r²SCAN+rVV10 and r²SCAN predicts that MgCd3Se4 [P-43m] has a strongest Raman line of 55 cm-1, a strongest Raman line percent of area of 87, a strongest Raman line efficiency of 510 ×10⁻⁹ per cm per sr, a total Raman efficiency of 580 ×10⁻⁹ per cm per sr and a mean electronic permittivity of 5.74.
r²SCAN predicts that AgCuPdF$_{6}$ [P4$_{2}$nm] has a vibrational free energy (50 K) of 41 meV/atom, a vibrational free energy (100 K) of 38 meV/atom, a vibrational free energy (200 K) of 23 meV/atom, a vibrational free energy (298 K) of -2 meV/atom, a vibrational free energy (600 K) of -120 meV/atom and a vibrational free energy (1000 K) of -334 meV/atom.
r²SCAN gives CrO(SeO$_{4}$) [P$\bar{1}$] a nearest neighbours (Se–O) of 1.64 Å and a nearest neighbours (Cr–O) of 1.72 Å.
r²SCAN+U predicts that Ba$_{2}$MoF$_{8}$ [C2/m] (remark: has imaginary modes; without LO-TO splitting) has a highest zone-center phonon frequency of 612 cm-1.